{"compound": "In-substituted wurtzite AlN (16.7% cation-site substitution)", "system": "(0001) film, biaxial strain ε = +1%, one quasi-random cation arrangement in an Al40In8N48 cell", "method": "r²SCAN+rVV10", "mass density [g/cm³]": 4.099, "effective frequency of polar phonons polarised perpendicular to c [1/cm]": 615, "effective polar phonon frequency (∥ c) [1/cm]": 570}
{"compound": "solid In2(dmap)2(Me)4", "system": "molecular crystal, space group P21/c, 4 formula units per primitive cell, an ordered model of a disordered crystal", "method": "rev-vdW-DF2", "ρ [g/cm³]": 1.617, "lattice parameter along the unique axis [Å]": 8.050}
{"compound": "monoclinic (P21/c) ZrO2 with N on 3.12% of the anion sites and F on 3.12% of the anion sites", "system": "stress-free, Zr32O60N2F2 cell", "method": "r²SCAN+rVV10", "mass density [g/cm³]": 5.810, "effective polar phonon frequency ω_eff [1/cm]": 351}
{"compound": "Al5W in amorphous form", "system": "from a melt-quench simulation", "method": "GGA-PBEsol", "remark": "a learned potential made the glass", "mass density [g/cm³]": 5.41, "volume change from the P6322 crystal with as many atoms (uncertain by 0.5 points or more) [%]": 7.8}
{"compound": "cubic TaC", "space_group": "Fm-3m", "system": "randomly distributed substitutional O on C sites, C-site fraction 24%, overall site fraction 12.0/100", "method": "GGA-PBEsol", "ρ [g/cm³]": 14.5, "volume change relative to the perfect crystal with the same number of lattice sites (uncertainty at least 0.5 percentage points) [%]": 1.2}
{"compound": "Sc-doped m-ZrO2 (P21/c), 6.25 cat% Sc, with 1.56% compensating O vacancies", "system": "+1% biaxial strain relative to the polar phase's (001) plane, lowest-energy orientation for this phase, one Zr30Sc2O63 SQS cell", "method": "r²SCAN+rVV10", "mass density [g/cm³]": 5.658, "effective polar phonon frequency ω_eff [1/cm]": 340}
{"compound": "tetragonal (P42/nmc) Hf0.5Zr0.5O2 with Sc on 6.25% of the cation sites and compensating vacancies on 1.56% of the O sites", "system": "clamped to the polar phase's (001) plane at -2% biaxial strain, in its own lowest orientation, one quasi-random Hf15Zr15Sc2O63 cell", "method": "r²SCAN+rVV10", "mass density [g/cm³]": 8.252, "effective polar phonon frequency ω_eff [1/cm]": 225}
{"compound": "O-deficient orthorhombic Pca2_1 ZrO2 with uncompensated vacancies on 1.56% of the O sites", "system": "(111)-oriented film, -2% biaxial strain, Zr32O63 supercell", "method": "r²SCAN+rVV10", "mass density [g/cm³]": 6.170, "effective polar phonon frequency ω_eff [1/cm]": 322}